DFT results

- LaAuZn in P-6m2: r²SCAN shear elastic modulus 16.6 GPa, Young's modulus 46.1 GPa, Poisson's ratio 0.39, theoretical density 9.51 g/cm³, bulk modulus 63.5 GPa, universal anisotropic index 0.49
- C₆H₈Cl₂N₂O₂Zn in Pc, #7: r2SCAN+rVV10 shear elastic modulus 7.3 GPa, Young's modulus 19.2 GPa, Poisson's ratio 0.31, theoretical density 1.92 g/cm³, bulk modulus 15.7 GPa, universal anisotropic index 2.1
- Tl₂Ge₂S₅ in C2/c, #15: r2SCAN+rVV10 shear elastic modulus 9.8 GPa, Young's modulus 25.6 GPa, Poisson's ratio 0.31, theoretical density 5.06 g/cm³, bulk modulus 21.8 GPa, universal anisotropic index 0.76; vs observed: Tl2Ge2S5 (monoclinic): density = 5.03 g/cm³ (X-ray density)
- Pt₂NiAl in P4/mmm, #123: r²SCAN shear elastic modulus 107 GPa, Young's modulus 279 GPa, Poisson's ratio 0.30, theoretical density 14.6 g/cm³, bulk modulus 228 GPa, universal anisotropic index 0.45
- Cs₂LiV₃F₁₂ in R-3, #148: r2SCAN+U shear elastic modulus 25.4 GPa, Young's modulus 64.4 GPa, Poisson's ratio 0.27, theoretical density 3.90 g/cm³, bulk modulus 45.1 GPa, universal anisotropic index 0.64
- Ta₆VPt in Pm-3, #200: r²SCAN shear elastic modulus 109 GPa, Young's modulus 280 GPa, Poisson's ratio 0.29, theoretical density 16.1 g/cm³, bulk modulus 221 GPa, universal anisotropic index 0.26
- Ti2CrPtN in P4/mmm: r²SCAN shear elastic modulus 115 GPa, Young's modulus 292 GPa, Poisson's ratio 0.26, theoretical density 9.05 g/cm³, bulk modulus 206 GPa, universal anisotropic index 0.21
- Pt₄Cu₅Ge in P-1, #2: r²SCAN shear elastic modulus 62.0 GPa, Young's modulus 169 GPa, Poisson's ratio 0.36, theoretical density 14.6 g/cm³, bulk modulus 201 GPa, universal anisotropic index 0.91
- ordered CaMg₂.₅Zn₂.₅ in Pmmm, #47: r²SCAN shear elastic modulus 35.6 GPa, Young's modulus 84.8 GPa, Poisson's ratio 0.19, theoretical density 3.49 g/cm³, bulk modulus 45.5 GPa, universal anisotropic index 0.13
- Bi₃O₂(PO₄)₂ in P-1, #2: r²SCAN shear elastic modulus 43.0 GPa, Young's modulus 107 GPa, Poisson's ratio 0.25, theoretical density 7.17 g/cm³, bulk modulus 68.5 GPa, universal anisotropic index 0.50
- Ba₂MgZn₄Al₃ in P-4m2, #115: r²SCAN shear elastic modulus 28.7 GPa, Young's modulus 71.7 GPa, Poisson's ratio 0.25, theoretical density 4.58 g/cm³, bulk modulus 47.9 GPa, universal anisotropic index 0.43
- TiPdAu₂ in Pmmn, #59: r²SCAN shear elastic modulus 60.3 GPa, Young's modulus 162 GPa, Poisson's ratio 0.34, theoretical density 14.1 g/cm³, bulk modulus 173 GPa, universal anisotropic index 0.44